compound	symmetry	case	method	remark	result
Cl-covered Si(110)	-	reaction SiCl2(g) + Cl* → SiCl3* (insertion in a surface bond) at a surface Si atom, 1.25 nm² cell	rev-vdW-DF2//r2SCAN+rVV10	not checked against measurements; includes the strain of a crowded layer	surface reaction barrier from the adsorbed reactant, E_act 1.19 eV; ΔE‡ measured from the infinitely separated reactants 0.86 eV; reverse activation energy 1.63 eV; overall reaction barrier, maximum energy rise from any state to a subsequent state 1.19 eV
TiN(100) slab, initially bare, with F surface coverage of 2.8 atoms per square nanometre	-	0.71 nm² cell	r2SCAN+rVV10	from a provisional projection	F-Ti ICOHP (avg.), added F attached to 1 Ti -5.97 eV; mean fluorine–titanium bond order (ICOBI) for added fluorine bound to 1 Ti 0.84
NiSi2	Fm-3m	slip by [100] on (001), between atomic planes 1.35 Å apart	LDA on r2SCAN geometries	not checked against measurements	unstable stacking energy, atoms relaxed laterally as well as along the fault normal 1487 mJ/m²
melt-quenched amorphous InGaZnO4 (quench rate 270 K/ps)	-	O atom (of a hydroxyl; neighbours Ga at 1.87 Å (which has 4 O), In at 2.26 Å (6 O); H at 0.983 Å; 0.98 Å from the defect) at interstitial H (charge +1; as a hydroxyl; nearest metals Ga at 2.4 Å, Ga at 2.6 Å, In at 2.7 Å, In at 2.8 Å and Ga at 2.9 Å), 1 eV broadening, energy scale calibrated to ZnO's measured peak	r2SCAN with half a core hole	not checked against measurements; a learned potential made the glass	σ_peak (O K-edge absorption, 1st of 2 peaks) 0.82 Mb; O K-edge XAS peak cross-section (peak 2 of 2) 1.47 Mb
Σ29 (423)[11-2] symmetric tilt grain boundary in fcc Cu	-	-	LAK + Landauer transport	the same calculation in r2SCAN missed its lab check	area-normalized resistance 0.261 fΩ m²; mean electron reflectance 22.7 %; areal Landauer conductance 0.8711 ×10¹⁵ S/m²
dissociative electron capture by gaseous CFClI to give CClI⁻ and atomic fluorine	-	-	PBE0-D3(BJ)//ωB97X-D3(BJ)	not checked against measurements	0 K thermochemical limit for the reaction 2.36 eV
In-Ga-Zn oxide (amorphous, 2:1:2 metal atomic ratio)	-	O atom (bonded to 4 Zn; 3.07 Å from the defect) at interstitial H (charge -1; as H on metal; nearest metals Zn at 1.6 Å, In at 2.0 Å, Zn at 2.8 Å, Zn at 3.5 Å and Zn at 3.6 Å)	LAK on r2SCAN geometries	such values missed their lab check; a learned potential made the glass; usually not the lowest form at this charge	¹⁷O quadrupolar coupling constant C_Q -1.94 MHz
In-Ga-Zn oxide (amorphous, 1:1:2 metal atomic ratio)	-	O atom (bonded to 1 Ga and 3 Zn; 3.74 Å from the defect) at an O vacancy holding one H (charge +1; as H on metal; the missing O was bonded to 1 In, 1 Ga and 2 Zn; nearest metals Zn at 1.6 Å, In at 2.0 Å, Ga at 2.5 Å, Zn at 3.1 Å and Zn at 3.3 Å)	LAK on r2SCAN geometries	such values missed their lab check; a learned potential made the glass; includes a lasting rearrangement of the glass	¹⁷O quadrupolar coupling constant C_Q -3.92 MHz